DFT results

Formula & Symmetry & Theory & Result \\
\hline
hexagonal Fe3Si2Sr & #194 & r²SCAN & average Bader charge of Sr 1.35 e; average Bader charge of Fe -0.10 e; average Bader charge of Si -0.53 e \\
Na6MgBr6Cl2 & Fm-3m & r2SCAN+rVV10 shifted to the HSE06 gap & direct optical absorption onset E_onset at 10 μm⁻¹ 6.47 eV; α at 589 nm (direct transitions only) 0.00 per μm; ideal solar cell efficiency for a 0.5 μm thick absorber with direct absorption only 0.0 % \\
cubic O12Pa3Rb4U & #229 & r²SCAN & electron DOS effective mass 11 m₀; effective density of states at the conduction band edge at 300 K 8.7e+20 cm^-3; ΔE to next CB (same spin) 0.00 eV; E_CBM(opposite spin) − E_CBM 0.01 eV; DOS effective mass m*_DOS (holes) 14 m₀; effective density of states in the valence band at 300 K 1.3e+21 cm^-3 \\
cubic FeGeRhTi & #216 & r²SCAN & average volume per atom 13.4 A^3/atom \\